r2SCAN+rVV10 run on C₁₀H₁₈N₈O₁₄U (P1̄) finished: energy of formation = -0.5 eV per atom
r²SCAN run on Zr₄V₃WFe₄ (Amm2) finished: states at the Fermi level = 0.71 per eV per atom
r²SCAN run on SrCuZn3 (Cmcm) finished: width of hyperbolic range = 0.00 eV, mean interband ε2 from 800 to 2500 nm = 42
r²SCAN run on MgIr₄Ge₆ (I4̄2m) finished: states at the Fermi level = 0.13 per eV per atom
r²SCAN run on La₃Zn₄Ge₂ (C2/m) finished: reflectance (450 nm) = 44 %, reflectance (550 nm) = 50 %, reflectance (633 nm) = 50 %, reflectance (650 nm) = 51 %
r²SCAN run on FeIr₃Al₂ (P4/mmm) finished: absorption of a small sphere in water (400 to 700 nm) = 10 μm²/μm³, absorption of a small sphere in water (700 to 1350 nm) = 5.6 μm²/μm³
r²SCAN run on Zr₁₁Co₄Zn₉ (Cmmm) finished: states at the Fermi level = 0.55 per eV per atom
r²SCAN run on Zn4Ga4Al3 (P-1) finished: reflectance (450 nm) = 85 %, reflectance (550 nm) = 84 %, reflectance (633 nm) = 81 %, reflectance (650 nm) = 81 %
r2SCAN+rVV10 run on EuAl₂Cl₈ (P2/c) finished: bulk modulus = 16 GPa
HSE06 run on BaH₂Te₂O₈ (P2₁/c) finished: computed least direct gap = 4.37 eV, computed band gap with spin-orbit coupling = 4.32 eV, computed least direct gap with spin-orbit coupling = 4.38 eV
r2SCAN+rVV10 run on Ba₂RuZnN (P4/mmm) finished: energy of formation = -0.3 eV per atom
r²SCAN run on AgAuZn₆ (R3̄) finished: interband ε2 (3 eV) = 15, interband ε2 (5 eV) = 3.0
r²SCAN run on Rb₃Mg₂H₇ (I4/mmm) finished: hole mass (in the ab plane) = 0.96 m_e
r2SCAN+rVV10 run on C₁₄H₁₄N₄O₆ (P1̄) finished: elastic constant (C11) = 22.0 GPa, elastic constant (C12) = 14.3 GPa, elastic constant (C13) = 11.6 GPa, elastic constant (C22) = 21.9 GPa, elastic constant (C23) = 10.2 GPa, elastic constant (C33) = 20.8 GPa
r2SCAN shifted to the HSE06 gap run on NaTl2TmF6 (C2/m) (remark: 4f levels left out) finished: onset of direct absorption at 1 per μm = 5.57 eV, computed onset above band gap = 0.01 eV, onset of direct absorption at 10 per μm = 5.80 eV, direct absorption at 589 nm = 0.00 per μm, efficiency of an ideal solar cell 0.5 μm thick by direct absorption = 0.0 %
r²SCAN run on Mg3PdPt2 (P4/mmm) finished: states at the Fermi level per eV per atom of its element (Pd 4d) = 0.090, states at the Fermi level per eV per atom of its element (Pt 5d) = 0.092